Simulation summary

one-shot HSE06 on r2SCAN+rVV10 orbitals and geometries predicts that a free-standing (100) film of 6 cation layers cut from tetragonal (P42/nmc) Hf0.5Zr0.5O2 (indexed on a 3.6 × 3.6 × 5.2 Å cell, Hf and Zr in alternate planes, bare) (remark: not checked against measurements; the film left that phase as it relaxed, and what it became depends on the search; the k-mesh can miss a band edge) has a two-surface average ionization energy (IE) of 6.77 eV, an EA (average of both surfaces) of 1.54 eV and a calculated VBM–CBM gap (counting any surface states) of 5.23 eV. ωB97M-V//PBE0-D3(BJ) gives gaseous Fe(guan)2 (guan: N,N'-diisopropyl-2-dimethylamidoguanidinato) a ΔE<sub>T</sub>–Q (E<sub>triplet</sub> − E<sub>quintet</sub>) of 24.3 kJ mol⁻¹. detailed balance with unit sticking on optB88-vdW//rev-vdW-DF2 gives HCl* on Si-terminated CoSi<sub>2</sub>(111) (remark: the same calculation in rev-vdW-DF2 missed its lab check on binding energies) a log10 of the desorption rate constant in s⁻¹ at 200 °C of 11.6, a log10 of the desorption rate constant in s⁻¹ at 300 °C of 12.0 and a log10 of the desorption rate constant in s⁻¹ at 400 °C of 12.2. ωB97M-V/SMD//B3LYP-D4 gives the third intermediate in the aqueous cleavage of the Sn-O bond of Sn(OH)3-OSn(OH)3 (a cluster model of SnO2) by oxalic acid (3 further explicit waters, etchant at 1 mol/L, a path on which the metal first binds the new group; at this point: with the bond whole and a new group other than water on the metal) a Sn–O(leaving group) Wiberg bond index of 0.38, a net atomic charge of the tin centre from intrinsic atomic orbitals of 1.97 e and a charge of the departing O atom in the intrinsic atomic orbital basis of -0.84 e. r2SCAN + a Boltzmann size-effect model gives Cu3Au-type TaIr<sub>3</sub> ((001) surface orientation, [100] transport direction, no grain boundaries, purely diffuse surface scattering) (remark: not checked against measurements; its bulk resistivity comes from a calculation that missed its lab check) a ρ<sub>film</sub> (5 nm, 295 K) of 21.1 micro-ohm cm, a ρ<sub>film</sub> (10 nm, 295 K) of 14.9 micro-ohm cm and a ρ<sub>film</sub> (20 nm, 295 K) of 11.4 micro-ohm cm. HSE06 on r2SCAN+rVV10 geometries gives planar-constrained hexagonal h-AlN with 16.7% of the cations replaced by Mg and 8.33% by Ta (stress-free, Al<sub>36</sub>Mg<sub>8</sub>Ta<sub>4</sub>N<sub>48</sub> SQS supercell, one configuration) (remark: this method missed its lab check) a calculated VBM–CBM gap (counting any defect levels) of 2.01 eV. r2SCAN+rVV10 gives HfI<sub>4</sub> on amorphous SiO<sub>2</sub> with 4.1 Si-CH<sub>3</sub> groups/nm² (associative (non-dissociative) adsorption at 0.69 nm⁻²) (remark: one small patch, and a learned potential made the glass; at best metastable, as a reacted form is lower in r2SCAN+rVV10) an adsorbate charge state from Bader charge analysis (net charge, electron gain negative) of 0.01 e and a VL shift upon adsorption of 1.10 eV. r2SCAN+rVV10//rev-vdW-DF2 predicts that the reaction cyclo[CH2CHCHCHCHCH]* → C6H6* + H* on Si-terminated C49-TiSi2(021) (axes a < c < b) (remark: the same calculation in rev-vdW-DF2 missed its lab check; the surface itself rearranges) has an activation barrier relative to the adsorbed reactant of 1.17 eV. PBEsol ΔSCF on HSE06 geometries gives an Al atom (bonded to 5 O at 1.86 to 1.96 Å; 4.5 Å into the amorphous Al2O3 from the interface) in a stack of Al<sub>2</sub>O<sub>3</sub> on InP(001) with In termination (remark: atoms' shifts narrowly missed their lab check; one small model of the interface; the frozen core made Al's shifts 12% off in test molecules) an Al 2p binding energy shift relative to the average inside the amorphous Al<sub>2</sub>O<sub>3</sub> of 0.35 eV, an initial-state contribution to the Al 2p core-level shift relative to the mean line inside the amorphous Al<sub>2</sub>O<sub>3</sub> of 0.36 eV and an electronic relaxation contribution to the Al 2p BE shift from the average over interior aluminum atoms of the amorphous Al<sub>2</sub>O<sub>3</sub> of -0.01 eV. DD-r2SCAN predicts that Se<sub>O</sub> in monoclinic HfO<sub>2</sub> in P2<sub>1</sub>/c, #14 (O site type: 3 × Hf at mean 2.08 Å, spin polarization 0 μB at q = 0 and 1 μB at q = -1) (remark: such values missed their lab check) has a vertical optical transition energy for electron ionization at q = -1 of 1.56 eV. LC-ωPBE predicts that a Si dangling bond (backed by three Si, a centre of the Pb family) near the interface of SiO<sub>2</sub> on strained Si<sub>0.75</sub>Ge<sub>0.25</sub>(110), lattice-matched in-plane to Si (0.9 Å into the Si0.75Ge0.25 from interface 1, total charge 0, reaction: Si• + H2 → Si-H + H) (remark: one path at one site in one model; the released atom ends up bonded, not free; the same calculation in HSE06 missed its lab check) has an E<sub>TS</sub> relative to neutral DB + H<sub>2</sub>(g) of 1.50 eV and a reaction energy for infinitely separated reactants and products of 0.96 eV. DFT (r2SCAN) predicts that an In atom (neighbours O at 2.11, 2.12, 2.14, 2.15 and 2.28 Å; nearest metal Ga at 3.15 Å; 4.41 Å from the defect) at an O vacancy (charge +1; the missing O was bonded to 1 In and 2 Ga; nearest metals Ga at 1.9 Å, Ga at 2.0 Å, In at 2.5 Å, In at 2.9 Å and Ga at 3.2 Å) in amorphous indium gallium oxide with an atomic In:Ga ratio of 1:1 (remark: not checked against measurements; a learned potential made the glass; it may ionize in a larger cell; this method's Ga and In couplings were 30 to 70% too small in two measured radicals; the isotropic part lacks core polarization; this form is never the stable one in HSE06) has a ¹¹⁵In hyperfine tensor average (A<sub>xx</sub> + A<sub>yy</sub> + A<sub>zz</sub>)/3 of 149 MHz, a ¹¹⁵In A-tensor principal value (smallest by absolute value) of 145 MHz, an intermediate-magnitude principal value of the ¹¹⁵In hyperfine tensor of 146 MHz and a largest-magnitude principal value of the ¹¹⁵In hyperfine tensor of 154 MHz. HSE06 on r2SCAN geometries gives an O atom (bonded to 3 Ga; 3.16 Å from the defect) at interstitial H (charge -1; as H on metal; nearest metals Ga at 1.5 Å, Ga at 2.7 Å, Ga at 2.9 Å, Ga at 3.1 Å and Ga at 3.4 Å) in amorphous Ga2O3 (remark: such values missed their lab check; a learned potential made the glass; usually not the lowest form at this charge) a ¹⁷O NMR quadrupolar coupling parameter C_Q of 6.42 MHz. LAK on r2SCAN geometries gives InAs (F-43m) with Si replacing 3.7% of the In atoms (6.6×10²⁰ cm⁻³) (neutral dopants in a periodic supercell, lattice constants fixed at the undoped r2SCAN+rVV10 values, without SOC) (remark: not checked against measurements) a valence-band shift ΔE<sub>v</sub> relative to the undoped crystal, aligned at the host cores of -0.051 eV, a band-unfolding weight of the VBM state of 96 %, a proportion of the VBM wavefunction residing on Si of 0.3 %, a shift of the conduction band minimum on doping, referenced to the host atomic cores of -0.188 eV, a fraction of spectral weight preserved at the conduction band edge of 89 % and a silicon character of the conduction band edge of 4.4 %. DD-r2SCAN predicts that the Va<sub>Si</sub>–Va<sub>Si</sub> center in diamond cubic Si (net magnetization 0 μB (q = 0), 1 μB (q = -1)) (remark: may be a broken-symmetry spin state; the spin is unsure; such values missed their lab check) has a vertical transition energy for radiative electron capture, initial charge state 0 of 0.26 eV, a vertical optical transition energy for electron ionization at q = -1 of 0.63 eV, a vertical emission energy for radiative capture of a hole by the defect in charge state -1 of 0.52 eV and a vertical optical ionization energy, hole to the valence band, initial charge state 0 of 0.89 eV. r2SCAN+rVV10 gives planar-constrained hexagonal h-AlN with 8.33% of the cations replaced by Mg and 8.33% by Ti (epitaxially strained to the (0001) plane of the wurtzite phase at -3% biaxial strain, single Al<sub>40</sub>Mg<sub>4</sub>Ti<sub>4</sub>N<sub>48</sub> SQS) a mean atomic charge of Al from Bader analysis of 2.52 e, a mean atomic charge of Mg from Bader analysis of 1.69 e, a mean atomic charge of Ti from Bader analysis of 2.04 e and a mean atomic charge of N from Bader analysis of -2.41 e. ωB97X-D3(BJ) predicts that gaseous GeHMe2Cl⁻ (doublet, anion of: chlorodimethylgermane) (remark: the ion is at best metastable) has a vibrational zero-point energy of 2.166 eV. r2SCAN+rVV10 predicts that Mo(NtBu)2(NMe2)2 adsorbed on bare Cu(111) (associative (non-dissociative) adsorption at 0.67 nm⁻²) has a deformation energy of the surface of 0.54 eV, an adsorbate contribution to the deformation energy of 1.11 eV, an E<sub>int</sub> between the deformed adsorbate and surface of -3.61 eV and a nonlocal dispersion component of E<sub>ads</sub> of -1.32 eV. r2SCAN+rVV10//rev-vdW-DF2 gives the reaction of adsorbed cyclo[CCCH<sub>2</sub>CH<sub>2</sub>CHCHCH<sub>2</sub>CH] with adsorbed O to adsorbed cyclo[CCCH<sub>2</sub>CH<sub>2</sub>CCHCH<sub>2</sub>CH] and OH on Rh(211) (remark: not checked against measurements; the slab's lower magnetic state isn't used) a ΔE<sub>rxn</sub> (species adsorbed separately) of 0.15 eV. HSE06 ΔSCF on r2SCAN geometries gives Zr<sub>In</sub> in zinc-blende InP in F-43m, #216 (charge +1, atom: In with 4 P at 2.55 to 2.60 Å, 4.2 Å from the defect) (remark: such values missed their lab check, which had only other elements; one k-point can split like atoms by about 0.3 eV) a ΔBE(In 3d) vs. defect-free bulk of 0.29 eV. optB88-vdW//rev-vdW-DF2 gives splitting of chemisorbed TaBr<sub>2</sub> into adsorbed TaBr and a bromine adatom on Al-terminated Al<sub>3</sub>Ta(110) (remark: this method puts whole depositions too far uphill) a ΔE<sub>rxn</sub> (species adsorbed separately) of 0.41 eV. transition-state theory on rev-vdW-DF2//r2SCAN+rVV10 gives the reaction Mo-[C3H7Si]* + MoCl5 → Mo-MoCl4* + [C3H7Si]Cl at a full inhibitor layer of trichloro(propyl)silane (bound by Si(nPr)Cl3 → SiC3H7* + 3 Cl*; 2.0 per nm²) on bare Mo(110) (1.54 nm² cell, gas at 10 Pa) (remark: not checked against measurements; its electronic state is in doubt; other bonds change too; with estimated vibrations) an E<sub>a</sub> for desorption of the gaseous product (Arrhenius, 400 °C) of 1.68 eV and a log10(k<sub>des</sub>/s⁻¹) of the gaseous product at 400 °C of 6.3. r2SCAN+rVV10 gives the etch step (*Ge)2(*GeH)GeF + HCl(g) → (*Ge)2GeClF + *GeH2 (HCl breaking the Ge-Ge dimer bond) on H-Ge(100) surface (2×1, 1 H on each dimer atom) (lateral cell size: 1.28 nm²) (remark: not checked against measurements) a pre-reaction adsorption energy (negative = favorable) of -0.36 eV and a ΔE (separated reactants → product) of -0.81 eV. DFT (r2SCAN) gives Mg at the fcc Ir Σ5 (210)[001] symmetric tilt GB (on an Ir site at a distance of 1.8 Å from the grain boundary plane, 1 solute atom per 0.83 nm² of boundary) (remark: this method missed its lab check) an E<sub>seg</sub> vs. substitutional solute in bulk Ir (E<sub>seg</sub> < 0: segregation favored) of -0.25 eV. r2SCAN+rVV10 predicts that wurtzite Al0.67Sc0.33N with Mg on 4.17% of the cation sites and Hf on 4.17% of the cation sites (stress-free, one quasi-random Al28Sc16Hf2Mg2N48 cell) has a mean atomic charge of Al from Bader analysis of 2.49 e, a mean atomic charge of Sc from Bader analysis of 1.88 e, a mean atomic charge of Hf from Bader analysis of 2.32 e, a mean atomic charge of Mg from Bader analysis of 1.69 e and a mean atomic charge of N from Bader analysis of -2.25 e. r2SCAN+rVV10 predicts that ZrO<sub>2</sub>:Lu (6.25 cat%) in the monoclinic P21/c phase with compensating V_O on 1.56% of sites (epitaxially strained to the (001) plane of the polar phase at 0% biaxial strain, in its own lowest-energy orientation, single Zr<sub>30</sub>Lu<sub>2</sub>O<sub>63</sub> SQS) (remark: not checked against measurements) has a min(a<sub>pc</sub>, b<sub>pc</sub>, c<sub>pc</sub>) of 5.071 Å, a length of the middle pseudocubic axis of 5.274 Å and a longest pseudocubic axis of 5.293 Å. DLPNO-CCSD(T)/CBS//B3LYP-D4 plus ωB97M-V/SMD solvation with no outer waters gives the aqueous half-reaction [Sn(OH)3(H2O)3]⁺ + 2 H⁺ + 2 e⁻ ⇌ [Sn(OH)(H2O)3]⁺ + 2 H2O (remark: the same calculation in ωB97M-V/SMD missed its lab check; the method's mean absolute error on like measurements is 0.29 V) a standard reduction potential vs. SHE of 0.34 V. ωB97M-V without VV10//ωB97X-D3(BJ) predicts that gaseous BF3(NH3) (name: amminetrifluoroboron) has a μ<sub>tot</sub> of 6.08 D. DFT (r2SCAN) predicts that an O atom (bonded to 2 Ga and 1 Zn; 3.86 Å from the defect) at an O vacancy (charge +2; the missing O was bonded to 2 In and 1 Zn; nearest metals In at 2.2 Å, Ga at 2.4 Å, Zn at 2.7 Å, Ga at 3.0 Å and In at 3.0 Å) in amorphous InGaZnO<sub>4</sub> (remark: such values missed their lab check; a learned potential made the glass) has a ¹⁷O NMR quadrupolar coupling parameter C_Q of -3.85 MHz and an asymmetry η<sub>Q</sub> of the quadrupole coupling tensor of 0.81. r2SCAN+rVV10 predicts that hexagonal C in P6<sub>3</sub>/mmc, #194 (graphitic phase, sheared on the (0001) plane in the [1-100] direction, remaining stresses zero) (remark: so low a stress is rough, and there may be a later peak; past the peak, where the crystal may have given way) has a τ<sub>true</sub>(γ = 7%) of 0.19 GPa. PBE0-D3(BJ) on r2SCAN+rVV10 geometries gives one H2 molecule in a-Ta<sub>2</sub>O<sub>5</sub> (remark: not checked against measurements; a learned potential made the glass) an incorporation energy at the lowest-energy site (relative to the isolated gas species, negative if bound, median of 5 supercells) of -0.11 eV. DFT (r2SCAN) predicts that an In atom (bonded to 5 O; 3.55 Å from the defect) at an O vacancy holding one H (charge +1; as H on metal; the missing O was bonded to 2 In and 1 Zn; nearest metals In at 1.9 Å, In at 2.2 Å, Zn at 3.0 Å, Ga at 3.2 Å and In at 3.7 Å) in amorphous multicomponent oxide with In, Ga and Zn cations in a mole ratio of 3:1:1 (remark: not checked against measurements; a learned potential made the glass; includes a lasting rearrangement of the glass; without the cell's charged background, about 0.2 eV higher per unit of positive charge; with the core hole its sign may differ) has an initial-state In 1s core-level binding energy shift relative to the In average in the defect-free film of -0.23 eV and an In 1s binding energy shift without final-state effects, relative to the same atom in the absence of the defect of -0.12 eV.